Computed values

tetragonal CuGeTi2 in P4/mmm, -1% biaxial strain in the (001) plane / optB88-vdW / mean atomic volume: 15 Å^3/atom
MgHfPt4Zn2 in P4/mmm / r2SCAN+SOC / mean atomic volume: 16 Å^3/atom
trigonal STe3Zn4 in P3m1 / PET-MAD-S 1.6 (machine-learned potential) / mean atomic volume: 26 Å^3/atom
tetragonal HfLi3Ti2 in P4/mmm / HSE06 / mean atomic volume: 17 Å^3/atom
RhGaS in Pmn21, -2% uniaxial strain along [010] / PET-MAD-S 1.6 (machine-learned potential) / mean atomic volume: 16 Å^3/atom
tetragonal HfRu2Si in P4/mmm / LDA / mean atomic volume: 14 Å^3/atom
tetragonal As2Ge2TiZr in P4mm / r²SCAN / mean atomic volume: 18 Å^3/atom
tetragonal AuCuPtTi in I-4m2 / GGA-PBEsol / mean atomic volume: 14 Å^3/atom
tetragonal Cu4MnSe4 in I-42m / GGA-PBEsol / mean atomic volume: 19 Å^3/atom
rhombohedral Cl6GeNa2Zn in R3 / GGA-PBEsol / mean atomic volume: 26 Å^3/atom
tetragonal AuTa in P4/nmm / EAM (force field) (remark: doubtful: it relaxed to a cell whose proportions differ from the given one's by over 8%) / mean atomic volume: 18 Å^3/atom
tetragonal Ga2PdSrZn in I-4m2 / GGA-PBEsol / mean atomic volume: 20 Å^3/atom